First-principles data

| compound | symmetry | theory | result | experimental value |
|---|---|---|---|---|
| Ba2LaRuO6 | C2/m | DFT-r2SCAN | ρ 6.47 g/cm3; decomposition energy ΔE_d (compound minus competing phases) -35 meV atom⁻¹; E_coh per atom 5.79 eV per atom | - |
| CaB4 | Pnma | DFT-r2SCAN | ρ 2.81 g/cm3; decomposition energy ΔE_d (compound minus competing phases) 79 meV atom⁻¹; E_coh per atom 5.76 eV per atom | - |
| K2CuF4 | Cmce | DFT-PBE | ρ 3.13 g/cm3; decomposition energy ΔE_d (compound minus competing phases) -12 meV atom⁻¹; E_coh per atom 3.70 eV per atom | K2CuF4 (tetragonal): density 3.31 g/cm³ (298 K, X-ray density) |
| SrCaSi | Pnma | DFT-r2SCAN | ρ 2.85 g/cm3; decomposition energy ΔE_d (compound minus competing phases) -19 meV atom⁻¹; E_coh per atom 3.40 eV per atom | - |
| Ba2Zn2GaGe | Pmmn | DFT-r2SCAN | ρ 5.35 g/cm3; decomposition energy ΔE_d (compound minus competing phases) 34 meV atom⁻¹; electronic density of states at the Fermi level N(E_F) 0.54 per eV per atom | - |
| Cs3ZnCl5 | I4/mcm | DFT-PBE | ρ 3.22 g/cm3; decomposition energy ΔE_d (compound minus competing phases) -1 meV atom⁻¹; E_coh per atom 2.96 eV per atom | - |
| RbNaTl2Te4 | I422 | r2SCAN+rVV10 | ρ 6.24 g/cm3; decomposition energy ΔE_d (compound minus competing phases) 52 meV atom⁻¹; E_coh per atom 2.64 eV per atom | - |
| La3Y5Mg5Zn2 | I4mm | DFT-r2SCAN | ρ 4.42 g/cm3; decomposition energy ΔE_d (compound minus competing phases) 18 meV atom⁻¹; E_coh per atom 3.09 eV per atom; electronic density of states at the Fermi level N(E_F) 0.90 per eV per atom | - |